Formula; Space group; Method; Remark; Heat of formation [eV/atom]; expt.
Ga4In3Sb7; R3m; TM; doubtful: it includes the strain energy of another functional's geometry; -0.03; -
Hg5CdSe2Te4; C2; PET-MAD-S 1.6+D3(BJ) (machine-learned potential); -; -0.27; -
Al2RuTi3N2; P3m1; r2SCAN; -; -0.92; -
Al6Zn3ZrHf2; C2/m; WC; -; -0.43; -
SnYLa2; P4/mmm; PET-OMAD-S (machine-learned potential); -; -0.56; -
Ga2NaLiS4; I-4; PBEsol; -; -0.99; -
Al2GaP2As; I-4m2; RPA@r²SCAN; -; -0.66; -
MgPt2In; Cmcm; LDA; -; -0.70; -
Mg2Ni3As; R-3m; MACE-MPA-0 (machine-learned potential); -; -0.37; -
YCdRbBr6; P312; LAK; doubtful: it includes the strain energy of another functional's geometry; -1.94; -
ordered TiS0.5Se1.5; C2/m; LDA; doubtful: it includes the strain energy of another functional's geometry; -1.26; -
Ca3Ti2O7; I4/mmm; HSE06; -; -3.20; Ca3Ti2O7 (Cmc21): formation enthalpy -3950.5 kJ/mol (298 K)